First-principles data

When monoclinic TaHf₂VC₂ (Cm, monoclinic) is calculated with GGA-PBEsol, the DOS near EF (about ±0.2 eV) is 0.661 states/eV per atom.

When full-Heusler TaFe2Al (Fm-3m) is calculated with GGA-PBEsol, the V/N is 12.5 Å^3/atom.